First-principles data

* tetragonal Cl1 Hg1 I1 (P-4m2, #115), +4.5% shear, axes [100] and [001]: PBE+D3(BJ) electron band mass 0.20 m_0
* Fe2AsCl (P-6m2): DFT-PBE (remark: doubtful: it includes the strain energy of another functional's geometry) formation energy from the elements 0.10 eV/atom
* In3GaP2As2 (P-4m2): r²SCAN+D4 calculated minimum direct band gap 0.407 eV
* AlBP2 (Pmm2): r²SCAN+D3(BJ) mass per unit volume 2.083 g/cm^3, average nearest-neighbour interatomic distance 1.972 Å, unit cell dimension a 3.470 Å, b 7.276 Å, unit-cell parameter c 12.60 Å, mean radius of the first coordination shell around the phosphorus site 1.966 Å
* S1 Se1 Zr1, freestanding sheet, in the unit cell of MoSSe: DFT-r2SCAN (remark: doubtful) work function Φ 5.62 eV
* rhombohedral Cd1 S4 Se1 Zn4 (R3m, #160), +6.75% shear, axes [1-100] and [0001]: DFT-PBE reciprocal of the direction-averaged inverse hole effective mass 0.425 m_0, E(ε) − E(0) 6.935 meV per atom, shearing stress 1.493 GPa
* Hf1 O3 Te1 Zr1, freestanding sheet, uniaxially strained by +2% along a shortest lattice vector: MS2 valence band maximum below the vacuum level 5.22 eV
* AuLuSSe (R3m): DFT-PBE DOS near E_F (about ±0.2 eV) 0.029 states/eV per atom
* Ta2WCN2 (Pm), +2.4% biaxial strain in the (010) plane, other dimensions held: DFT-PBE DOS near E_F (about ±0.2 eV) 0.150 states/eV per atom, E(ε) − E(0) 27.75 meV per atom, ⟨σ_∥⟩ (tension positive) 16.03 GPa
* HgZnSe2 (P3m1), at 4.5 GPa: DFT-HSE06 calculated band gap 0.72 eV
* NbTiSe4 (Pmn21): MACE-MPA-0 (machine-learned potential) formation energy from the elements -0.82 eV/atom
* cubic Co1 Fe1 Mn2 (F-43m, #216): DFT-r2SCAN magnetic moment per atom 3.03 μ_B/atom
* Mo3 Sn1 Te8, freestanding sheet: DFT (LDA) (remark: doubtful: it includes the strain energy of another functional's geometry) formation energy from the elements -0.08 eV/atom
* tetragonal Ca4 O1 P2 (I4/mmm, #139): DFT (LDA) (remark: doubtful) ε(0) 28.3
* rhombohedral Cd1 Hg1 S5 Zn3 (R3m, #160), -0.75% biaxial strain parallel to (11-20): DFT-PBEsol unit-cell parameter c 48.30 Å, mass per unit volume 5.215 g/cm^3, average nearest-neighbour interatomic distance 2.365 Å, minimum first-shell distance around Zn 2.305 Å, longest Zn bond length in the first coordination shell 2.367 Å, lattice strain Δd/d_0 of the (11-20) planes 0.780 %
* hexagonal Al3 C4 Nb2 (P6_3/mmc, #194): SevenNet-l3i5 (machine-learned potential) formation energy from the elements -0.32 eV/atom